First-principles data

| crystal | symmetry | case | functional | remark | Fermi contact hyperfine parameter a of ¹¹⁵In [MHz] | axial hyperfine parameter b for indium-115 (with A∥ = a + 2b) [MHz] |
|---|---|---|---|---|---|---|
| zinc-blende InP | - | S–O defect pair (S_P–O_P), charge +1, spin 1/2, about Cs symmetry, nucleus: In with 4 P at 2.55 to 2.58 Å, 7.05 Å from the atom with the most spin, mean of 2 alike | PBEsol on HSE06 geometries | this charge is never the stable one; the isotropic part lacks core polarization | 71.4 | 2.47 |
| bixbyite In₂O₃ | Ia3̄ | Os incorporated on the In sublattice, charge +3, spin 1, on the In site with 6 O at a mean 2.19 Å, about C2 symmetry, nucleus: In with 6 O at 2.08 to 2.43 Å, 3.43 Å from the atom with the most spin, mean of 2 alike | r2SCAN on HSE06 geometries | the isotropic part lacks core polarization | 34.4 | 1.52 |